With LAK on r²SCAN geometries, we obtain for an O atom (bonded to 1 In and 3 Zn; 2.56 Å from the defect) at an O vacancy (charge +2; the missing O was bonded to 3 In and 1 Zn; nearest metals In at 2.2 Å, Zn at 2.3 Å, In at 2.4 Å, In at 2.6 Å and Ga at 3.1 Å) in InGaZnO4 with an amorphous structure (remark: such values missed their lab check; a learned potential made the glass) a ¹⁷O quadrupole coupling C_Q (eQV_zz/h) of -2.13 MHz.